an O dangling bond (backed by one Si) with added H near the interface of SiO2 on the polar faces of 4H-SiC (depth 3.3 Å in a-SiO₂ from interface 1, on Si-face 4H-SiC (0001)) was studied in DFT-HSE06 (remark: one site in one model; a lower structure may be missing; this method missed its lab check), where its binding energy (positive if bound) relative to interstitial H 4.1 Å into the amorphous SiO2 (Fermi level at the VBM of 4H-SiC) equals 2.77 eV, its binding energy (positive if bound) relative to interstitial H 4.1 Å into the amorphous SiO2 (Fermi level at mid-gap of 4H-SiC) equals 3.86 eV and its binding energy (positive if bound) relative to interstitial H 4.1 Å into the amorphous SiO2 (Fermi level at the CBM of 4H-SiC) equals 2.35 eV.
Within DFT-HSE06, V_O–H complex near the a-SiO₂/a-InGaZnO₄ interface (a-SiO₂ side of interface 1, d = 5.6 Å) (remark: one site in one model; the passivant doesn't stay bonded at the defect; binding against interstitial H probably comes from the glass's unlike sites, not an attraction; an unsure charge correction; its depth differs with its charge; not checked against measurements) is found to have a binding energy of H relative to interstitial H at 4.1 Å into the amorphous SiO₂, positive for bound, E_F at the a-InGaZnO₄ midgap of 0.78 eV.